First-principles data

The etch step *Zr + *OH + HCl(g) → *Zr-Cl + H2O(g) (HCl turning OH into H2O; once the site has reacted with 1 HCl) on clean monoclinic ZrO2(-111) surface (1.33 nm² cell) was studied in r2SCAN+rVV10 (remark: other bonds change too), where its d(Zr–Cl) of the new bond in the product equals 2.59 Å.